{"formula": "(NH2 + H)/GaN(10-10) (one Ga-NH2 bond per top Ga, one N-H bond per top N)", "case": "surface N atom (bonded to 3 H and Ga; donating an H bond to N, donating an H bond to O; 0.1 Å above the adsorbate-free surface's top heavy atom) beside reacted acetylacetone (enol) (split into C5H7O2 (with no bond to the surface) and H (on N)), coverage 1.01 × 10¹⁴ cm⁻²", "xc": "r2SCAN+rVV10", "remark": "other products may be lower", "shortest N-H bond distance [Å]": 1.02, "length of the longest nitrogen–hydrogen bond [Å]": 1.05, "N-Ga bond distance [Å]": 1.97, "H···N distance of the donated hydrogen bond [Å]": 1.85, "H···O distance of the donated hydrogen bond [Å]": 1.80}
{"formula": "NH2/H-terminated Si(100)-(2×1) (one of each per dimer, all NH2 on the same side of the dimer row)", "case": "surface N atom (bonded to 2 H and Si, and to Ga of the adsorbate; donating an H bond to N; 0.1 Å below the adsorbate-free surface's top heavy atom) beside intact adsorbed GaEt3, coverage 0.85 × 10¹⁴ cm⁻²", "xc": "r2SCAN+rVV10", "shortest N-H bond distance [Å]": 1.02, "length of the longest nitrogen–hydrogen bond [Å]": 1.03, "N-Si bond distance [Å]": 1.80, "surface–adsorbate N–Ga bond length [Å]": 2.17, "H···N distance of the donated hydrogen bond [Å]": 2.30}
{"formula": "clean (110)-oriented InP surface", "case": "N atom (bonded to 3 H, and to In of the surface) of intact adsorbed NH3, coverage 0.68 × 10¹⁴ cm⁻²", "xc": "r2SCAN+rVV10", "shortest N-H bond distance [Å]": 1.01, "length of the longest nitrogen–hydrogen bond [Å]": 1.02, "N–In bond length to the surface [Å]": 2.33, "height relative to the topmost heavy atom of the surface before adsorption [Å]": 1.2}